Simulation summary

We ran PET-MAD-S 1.6 (machine-learned potential) on PtPdTe4 (space group P2/m) (+2% biaxial strain in the (001) plane) and found that its cell volume per atom is 26.5 Å^3/atom. When TiMo3CN3 (space group P3m1) (strained +1.12% in shear between [1-100] and [0001]) is calculated with PBEsol, the calculated Eg is 0.00 eV. When zinc-blende SiGe is calculated with GW (G₀W₀@PBE), the calculated Eg^dir is 2.566 eV. When Si6Ge5Sn (space group Cm) is calculated with PBE (remark: doubtful: the gap is so narrow that the bands may be inverted), the reciprocal of the direction-averaged inverse hole effective mass is 0.108 m₀.